Formula, Symmetry, Functional, Result
tetragonal SrAgBiF6, "P4_2nm, #102", r2SCAN meta-GGA, nearest-neighbour bond length d(Bi–F) 2.25 angstrom; nearest-neighbour bond length d(Ag–F) 2.38 angstrom; nearest-neighbour bond length d(Sr–F) 2.40 angstrom
monoclinic CsCuZrBr6, "C2, #5", r2SCAN+rVV10, nearest-neighbour bond length d(Cu–Br) 2.37 angstrom; nearest-neighbour bond length d(Zr–Br) 2.61 angstrom; nearest-neighbour bond length d(Cs–Br) 3.48 angstrom
Ca8Pt2Au, Cm, r2SCAN meta-GGA, nearest-neighbour bond length d(Ca–Pt) 2.89 angstrom; nearest-neighbour bond length d(Ca–Au) 3.10 angstrom
tetragonal SrPtN, "P4_2/mmc, #131", r2SCAN meta-GGA, nearest-neighbour bond length d(Pt–N) 1.91 angstrom; nearest-neighbour bond length d(Sr–N) 2.71 angstrom
hexagonal SrIr3Ga2, "P6/mmm, #191", r2SCAN meta-GGA, nearest-neighbour bond length d(Ir–Ga) 2.53 angstrom; nearest-neighbour bond length d(Sr–Ga) 3.25 angstrom
TlNdMgCl6, P-31c, r2SCAN+rVV10, nearest-neighbour bond length d(Mg–Cl) 2.51 angstrom; nearest-neighbour bond length d(Nd–Cl) 2.74 angstrom; nearest-neighbour bond length d(Tl–Cl) 3.16 angstrom
Zr8Fe2Rh, C2/m, r2SCAN meta-GGA, nearest-neighbour bond length d(Zr–Fe) 2.32 angstrom; nearest-neighbour bond length d(Zr–Rh) 2.77 angstrom
Rb3DySc2Te6, C2/m, r2SCAN+rVV10, nearest-neighbour bond length d(Sc–Te) 2.97 angstrom; nearest-neighbour bond length d(Dy–Te) 3.07 angstrom; nearest-neighbour bond length d(Rb–Te) 3.55 angstrom
orthorhombic CaYAuSi3, "Fmmm, #69", r2SCAN meta-GGA, shortest Si–Si bond length 2.31 angstrom; nearest-neighbour bond length d(Au–Si) 2.40 angstrom; nearest-neighbour bond length d(Y–Si) 3.09 angstrom; nearest-neighbour bond length d(Ca–Au) 3.16 angstrom
tetragonal ZnGaAlSe4, "I-4, #82", r2SCAN meta-GGA, nearest-neighbour bond length d(Al–Se) 2.40 angstrom; nearest-neighbour bond length d(Ga–Se) 2.42 angstrom; nearest-neighbour bond length d(Zn–Se) 2.47 angstrom
monoclinic LaBiCl6, "C2/m, #12", r2SCAN+rVV10, nearest-neighbour bond length d(Bi–Cl) 2.70 angstrom; nearest-neighbour bond length d(La–Cl) 2.77 angstrom
full-Heusler Ni2MnGe, -, r2SCAN meta-GGA, nearest-neighbour bond length d(Ni–Ge) 2.50 angstrom; nearest-neighbour bond length d(Ni–Mn) 2.50 angstrom